First-principles data

formula  space group  system  method  ⁶⁹Ga nuclear quadrupole coupling eQV_zz/h [MHz]  spin density integrated over the atom's Voronoi cell [electrons]
wurtzite gallium mononitride  P63mc  Fe_Ga–Sc_Ga center, charge 0, spin 5/2, about C1 symmetry, nucleus: Ga with 4 N at 1.94 to 1.95 Å, 3.16 Å from the atom with the most spin, mean of 2 alike  r2SCAN on HSE06 geometries  2.79  0.010